LiPd2Pb in Fm-3m; r²SCAN; CIELAB lightness L* 74; colour parameter a* 11; CIELAB b* (+ yellow, − blue) 10; chroma C* 15
LaTiGe in I4/mmm; r²SCAN; CIELAB lightness L* 72; colour parameter a* 2; CIELAB b* (+ yellow, − blue) 1; chroma C* 3
GdCuSi in P63/mmc; r²SCAN; CIELAB lightness L* 70; colour parameter a* 13; CIELAB b* (+ yellow, − blue) 11; chroma C* 17
VCoB in Cmcm; r²SCAN; CIELAB lightness L* 78; colour parameter a* 0.00; CIELAB b* (+ yellow, − blue) 0.00; chroma C* 0.00
Y5PdIn2 in Pbam; r²SCAN; CIELAB lightness L* 76; colour parameter a* 3; CIELAB b* (+ yellow, − blue) 11; chroma C* 11
La2RhIr3Ga4 in P-4m2; r²SCAN; CIELAB lightness L* 79; colour parameter a* -2; CIELAB b* (+ yellow, − blue) 0.00; chroma C* 2
V4CN in P21/c; r²SCAN; CIELAB lightness L* 79; colour parameter a* 1; CIELAB b* (+ yellow, − blue) -1; chroma C* 1
TaNbO4 in P2/c; r²SCAN; CIELAB lightness L* 62; colour parameter a* -3; CIELAB b* (+ yellow, − blue) 12; chroma C* 12